DFT results

Within r²SCAN, SnSiO4 in Fmmm (remark: doubtful) is found to have a direction-averaged hole mass mh (harmonic mean) of 1.604 m_0.
Within SevenNet-0 (machine-learned potential), a (110)-oriented BeNi surface in Pm-3m (9.1 Å film) is found to have a γ_surf of 2.10 J m-2.
a (100)-oriented KLi2PS4 surface in I-42m (16.3 Å film) was studied in HSE06@PBE, where its theoretical bandgap energy equals 3.48 eV.
a (0001)-oriented omega-Zr surface in P6/mmm (8.4 Å film) was studied in r²SCAN, where its average DOS within approximately ±0.2 eV of the Fermi level equals 1.186 states/eV per atom.
Within GGA-PBEsol, HfZr5Si2O16 in I-4m2 is found to have a mixing energy relative to Zr3SiO8 and Hf3SiO8 in the P-43m structure of 0.361 meV/atom.
The (100) surface of costibite CoSbS in Pmn21 (3.6 Å film) was studied in r²SCAN, where its conduction band minimum below the vacuum level equals 4.61 eV.
Within GGA-PBEsol, a (11-20)-oriented HfSiC2 surface in R3m (9.8 Å film) is found to have an IP of 3.78 eV.
Nb2AlC MAX phase was studied in GGA-PBE, where its average DOS within approximately ±0.2 eV of the Fermi level equals 0.406 states/eV per atom.
Within GGA-PBEsol, Mg4AsBr5 in P-62m is found to have a heat of formation of -1.26 eV per atom.
ThHf3Pd12 in P-3m1 was studied in MACE-MPA-0 (machine-learned potential), where its polycrystalline transverse sound velocity equals 2.402 km s⁻¹ and its elastic Debye temperature θD equals 312.5 K.
Within revPBE, a (010)-oriented Mn3S2Se surface in Immm (9.8 Å film) is found to have a total magnetic moment per atom of 1.90 Bohr magnetons per atom.
A 2D sheet of CdI2-type SnSe2 (3 layers) was studied in r²SCAN, where its theoretical bandgap energy equals 0.91 eV. As measured, bulk SnSe2 (CdI2 type, P-3m1) has a band gap of 1.03 eV (single crystal, 77 K, indirect, forbidden transitions, phonon energy ignored, optical absorption edge).
The point defect Li_i^0 in Y2O3 in R-3c (30-atom cell) was studied in r²SCAN, where its largest displacement of a host atom equals 0.344 Å.
Within r²SCAN, Y2TaNbO8 in Immm (remark: doubtful: it includes the strain energy of another functional's geometry) is found to have a heat of formation of -3.35 eV per atom.
Within SevenNet-0 (machine-learned potential), ordered Sc0.8Al0.2N in I4/mmm is found to have an elastic stiffness constant C44 of 118.5 GPa, a polycrystalline Poisson's ratio ν (Hill average) of 0.257, a polycrystalline longitudinal sound velocity of 9.174 km s⁻¹, a polycrystalline transverse sound velocity of 5.246 km s⁻¹ and an elastic Debye temperature θD of 782.2 K.
Within DFT-LDA, a (100)-oriented TiCoNiSi2 surface in I-4m2 (7.1 Å film) is found to have a workfunction of 4.62 eV.
A 2D sheet of CoCrCl6 was studied in GGA-PBEsol, where its a-axis length equals 5.797 Å, its mean distance to the closest neighbouring atom equals 2.236 Å, its vertical height h between the lowest and highest atoms equals 2.568 Å and its mean interatomic distance between cobalt and its 6 nearest neighbouring atoms equals 2.226 Å.
Within GGA-PBEsol, MgAl4 in P-1 is found to have an average DOS within approximately ±0.2 eV of the Fermi level of 0.380 states/eV per atom.
Within GGA-PBEsol, Cl substituting for F (next to 3 Ca, 6 F and 1 Pb) in Ca3PbF8 in Cmmm (1 in 16) is found to have a theoretical largest energy gap near the Fermi level of 4.832 eV and a theoretical occupied-unoccupied gap of 4.832 eV.
A 2D sheet of VPBr in P63mc (4 layers) was studied in DFT-LDA, where its theoretical bandgap energy equals 0.00 eV.
The point defect Zr_Sc in Sc2BC2 in I4/mmm (1 in 10) was studied in r²SCAN, where its average DOS within approximately ±0.4 eV of the Fermi level equals 0.322 states/eV per atom.
The point defect I_S (next to 2 Mo and 1 Re) in MoReS2Te2 in Imm2 (1 in 8) was studied in r²SCAN, where its average DOS within approximately ±0.4 eV of the Fermi level equals 0.380 states/eV per atom.
Within rVV10, V substituting for Sn (site 2 of 2) in SnC in P63mc (under +0.8% of biaxial strain in the (0001) plane, 6.25% V) is found to have a net spin magnetisation per cell of 1 μB and a largest local spin magnetic moment μ_spin of 0.717 μB.
A 2D sheet of 2H-MoTe2 (4 layers) was studied in DFT-LDA, where its IP equals 5.05 eV. Measurements on MoTe2 (P63/mmc) find an ionisation energy of 4.9 eV ((0001) face, photoemission).